Computed values

## bare Ru(0001) versus amorphous Si2N2O with 1.7 NH2, 3.4 OH and 3.4 NH per nm², initial uptake of bis(ethylcyclopentadienyl)ruthenium with no inhibitor, precursor at 10 Pa
transition-state theory on rev-vdW-DF2//r2SCAN+rVV10 (no better than guessing on published processes) results
remark: this method missed its lab check on sticking probabilities; first steps on ideal surfaces, not a film's selectivity; one patch of a glass that a learned potential made; the slab has a lower form; this approach missed its lab check on selectivity; uptake on Ru(0001) may be too high; uptake on Si2N2O may be too high
log10 of the ratio of the uptake rate on Ru(0001) to that on Si₂N₂O at 150 °C: 23.8
log10 of the ratio of the uptake rate on Ru(0001) to that on Si₂N₂O at 250 °C: 19.1
log10 of the ratio of the uptake rate on Ru(0001) to that on Si₂N₂O at 350 °C: 16.1